Simulation summary

r²SCAN predicts that a Zn atom (bonded to 4 O; 3.69 Å from the defect) (the lower in shift of 2 such) at an O vacancy holding one H (charge -1; as H on metal; the missing O was bonded to 2 In and 2 Zn; nearest metals Zn at 1.8 Å, Zn at 2.0 Å, In at 2.3 Å, In at 2.7 Å and Zn at 3.4 Å) in amorphous In-Zn mixed oxide with a molar In-to-Zn ratio of 1:5 (remark: not checked against measurements; a learned potential made the glass; it may ionize in a larger cell; metals trap two of the electrons, and in HSE06 such forms are almost never as stable as charge +1; without the cell's charged background, about 0.2 eV higher per unit of positive charge; with the core hole its sign may differ) has an initial-state Zn 1s binding-energy shift (relative to its element's mean in the defect-free film) of -0.06 eV and an initial-state Zn 1s binding-energy shift (relative to the same atom without the defect) of -0.12 eV.
r²SCAN predicts that a Zn atom (bonded to 4 O; 2.63 Å from the defect) at interstitial H (charge -1; as a hydroxyl; nearest metals Ga at 2.2 Å, Ga at 2.5 Å, Zn at 2.6 Å, Zn at 2.6 Å and Zn at 2.9 Å) in amorphous Ga-Zn mixed oxide with a molar Ga-to-Zn ratio of 1:5 (remark: not checked against measurements; a learned potential made the glass; it may ionize in a larger cell; metals trap two of the electrons, and in HSE06 such forms are almost never as stable as charge +1; without the cell's charged background, about 0.2 eV higher per unit of positive charge; with the core hole its sign may differ) has an initial-state Zn 1s binding-energy shift (relative to its element's mean in the defect-free film) of -0.27 eV and an initial-state Zn 1s binding-energy shift (relative to the same atom without the defect) of 0.26 eV.
r²SCAN predicts that a Zn atom (bonded to 4 O; to 5 O without the defect; 3.99 Å from the defect) at an O vacancy holding two H (charge +2; as one H on metal and a hydroxyl; the missing O was bonded to 1 Ga and 3 Zn; nearest metals Zn at 1.9 Å, Zn at 2.0 Å, Zn at 2.3 Å, Ga at 3.1 Å and Zn at 3.4 Å) in amorphous InGaZnO_x (In/Ga/Zn molar ratio 2/1/3) (remark: not checked against measurements; a learned potential made the glass; without the cell's charged background, about 0.2 eV higher per unit of positive charge; with the core hole its sign may differ) has an initial-state Zn 1s binding-energy shift (relative to its element's mean in the defect-free film) of 0.10 eV and an initial-state Zn 1s binding-energy shift (relative to the same atom without the defect) of 0.38 eV.
r²SCAN predicts that a Zn atom (bonded to 4 O; 3.66 Å from the defect) at an O vacancy with one H 4.2 Å away (charge -1; as H on metal; the missing O was bonded to 2 In and 2 Zn; the metals nearest to the vacant site are In at 1.6 Å, Zn at 2.0 Å, Zn at 2.5 Å, In at 3.1 Å and Zn at 3.3 Å) in amorphous In-Zn mixed oxide with a molar In-to-Zn ratio of 1:2 (remark: not checked against measurements; a learned potential made the glass; it may ionize in a larger cell; metals trap two of the electrons, and in HSE06 such forms are almost never as stable as charge +1; without the cell's charged background, about 0.2 eV higher per unit of positive charge; with the core hole its sign may differ) has an initial-state Zn 1s binding-energy shift (relative to its element's mean in the defect-free film) of 0.01 eV and an initial-state Zn 1s binding-energy shift (relative to the same atom without the defect) of 0.02 eV.